DFT results

compound & symmetry & system & theory & remark & photoluminescence linewidth at 0 K for recombination of a valence-band hole with the defect in charge state -1 [eV] \\
\hline
monoclinic HfO$_{2}$ & P2$_{1}$/c, monoclinic & defect pair of a H interstitial defect and a C atom occupying an O lattice site (H$_\text{i}$–C$_\text{O}$), on the O site with 4 Hf neighbours at a mean 2.20 Å, net spin 1 μB at charge 0 and 0 μB at charge -1, in a metastable form at charge 0 & hybrid DFT (HSE06) & one charge is never the lowest (negative U); the host also self-traps holes; such values missed their lab check & 0.51 \\